Br2 Ga1 I1 (space group P63/mmc, no. 194) by SevenNet-l3i5 (machine-learned potential) => volume 40.3 Å³/atom
Cr3 P6 Sb2 W1 (space group Cm, no. 8) by r²SCAN => volume 15.1 Å³/atom